Calculated properties

PET-OMat-S (machine-learned potential) gives Ag2PbS4Sn in C2/m a softest optical mode frequency at q = 0 (negative if unstable) of 57.24 1/cm.